PtPbAsO₆ in P312 was studied in SG4 (remark: without LO-TO splitting), where its highest phonon wavenumber at q = 0 (without LO–TO splitting) equals 647 cm⁻¹.

CoGaGe in F4̄3m was studied in r2SCAN meta-GGA (remark: without LO-TO splitting), where its highest phonon wavenumber at q = 0 (without LO–TO splitting) equals 226 cm⁻¹.

AuH₄WNS₄ in I4̄ (on the lattice of AgH4WNS4) was studied in rVV10 (remark: without LO-TO splitting), where its highest phonon wavenumber at q = 0 (without LO–TO splitting) equals 3239 cm⁻¹.

MgPd2As in Fm-3m was studied in DFT-LDA (remark: without LO-TO splitting), where its highest phonon wavenumber at q = 0 (without LO–TO splitting) equals 265 cm⁻¹.

L-Mg₂NF was studied in DFT (PBEsol) (remark: without LO-TO splitting), where its highest phonon wavenumber at q = 0 (without LO–TO splitting) equals 566 cm⁻¹.

Within DFT (PBEsol), K₃ClBr₂ in P3̄m1 (at 1 GPa) (remark: without LO-TO splitting) is found to have a highest phonon wavenumber at q = 0 (without LO–TO splitting) of 176 cm⁻¹.

Co₂AlSi in Fm3̄m (+0.8% biaxial strain in the (110) plane) was studied in vdW-DF2 (remark: without LO-TO splitting), where its highest phonon wavenumber at q = 0 (without LO–TO splitting) equals 327 cm⁻¹.

CaPdCuGe2 in I-4m2 was studied in SevenNet-0 (machine-learned potential) (remark: without LO-TO splitting), where its highest phonon wavenumber at q = 0 (without LO–TO splitting) equals 195 cm⁻¹.

Ga₄P₃Bi in R3m was studied in DFT (PBEsol) (remark: without LO-TO splitting), where its highest phonon wavenumber at q = 0 (without LO–TO splitting) equals 355 cm⁻¹.

Within r2SCAN meta-GGA, Sc₄TiVNi₆ in C2/m (on the lattice of Sc4TiVPd6) (remark: without LO-TO splitting) is found to have a highest phonon wavenumber at q = 0 (without LO–TO splitting) of 259 cm⁻¹.

Ag₃PdNi in P2/m (at 4 GPa) was studied in r2SCAN meta-GGA (remark: doubtful; without LO-TO splitting), where its highest phonon wavenumber at q = 0 (without LO–TO splitting) equals 239 cm⁻¹.

LaTi₂Ga₂ in I4/mmm was studied in HSE06 hybrid DFT (remark: doubtful; without LO-TO splitting), where its highest phonon wavenumber at q = 0 (without LO–TO splitting) equals 225 cm⁻¹.

ordered PtS₀.₇₅Se₁.₂₅ in P3m1 (+2% biaxial strain in the (0001) plane) was studied in r2SCAN+D3(BJ) (remark: without LO-TO splitting), where its highest phonon wavenumber at q = 0 (without LO–TO splitting) equals 311 cm⁻¹.

RhNiZn₂ in P4/mmm was studied in DFT (PBEsol) (remark: without LO-TO splitting), where its highest phonon wavenumber at q = 0 (without LO–TO splitting) equals 280 cm⁻¹.

Within MACE-MPA-0 (machine-learned potential), NbW₂Mo₂C₅ in P3m1 (remark: without LO-TO splitting) is found to have a highest phonon wavenumber at q = 0 (without LO–TO splitting) of 630 cm⁻¹.

Within DFT (PBEsol), Mn₄Al₃Si in P4/mmm (remark: without LO-TO splitting) is found to have a highest phonon wavenumber at q = 0 (without LO–TO splitting) of 361 cm⁻¹.